Simulation summary

bare W(110), surface W atom (bonded to 10 W, and to C of the adsorbate; 0.1 Å above the adsorbate-free surface's top heavy atom; one of 2 alike) beside intact adsorbed CoCp(CO)2, coverage 0.88 per nm²
functional: r2SCAN+rVV10
remark: at best metastable, as a reacted form is lower
smallest bond length d(W–W): 2.72 angstrom
length of the longest tungsten–tungsten bond: 3.23 angstrom
W–C bond length to the adsorbate: 2.25 angstrom